Computed values

compound & space group & case & method & remark & result \\
\hline
Bi$_2$Fe$_4$O$_9$ & Pbam & - & r2SCAN, by a search for non-collinear orders & - & net moment with spins free to turn 0.00 μB per formula unit \\
Pd$_2$Tl$_2$Sn & P$\bar{3}$m1 & spin-unpolarized & r2SCAN+rVV10 & - & density 11.53 g/cm³; cohesive energy 3.65 eV/atom; states at Fermi level 0.367 per eV per atom \\
ZnAl$_2$B$_2$ON$_4$ & P2$_1$ & - & r2SCAN & - & formation energy -1.47 eV per atom \\
MgBe8C3N2 & P-3m1 & - & r2SCAN & - & computed band gap 2.13 eV \\
YNiSb & F-43m & - & HSE06 & - & computed least direct gap 1.50 eV \\
Cu$_6$InP$_3$ & Pmm2 & - & r2SCAN+rVV10 & - & volume 15.2 Å³ per atom \\
Co$_2$Ni$_3$In & Cmmm & - & r2SCAN & - & density 9.35 g/cm³; energy above competing phases 129 meV/atom; cohesive energy 4.26 eV/atom; states at Fermi level 0.56 per eV per atom \\
Sr$_4$Bi$_2$Te & I$\bar{4}$2d & - & optB86b-vdW & - & volume 36.0 Å³ per atom \\
Hf$_2$GeO$_6$ & Pbcn & - & r2SCAN & - & net magnetic moment 0.00 μB per atom \\
Mg2ZrO3 & R-3 & - & r2SCAN & the magnetic order is undecided & net magnetic moment 0.06 μB per atom \\
LiHfPtAl(221) slab & F$\bar{4}$3m & - & r2SCAN & may be polar & surface energy 1.90 J/m² \\
Cr3MnSi4 & R3 & - & r2SCAN & - & density 5.56 g/cm³; energy above competing phases 57 meV/atom; cohesive energy 4.26 eV/atom; states at Fermi level 0.59 per eV per atom \\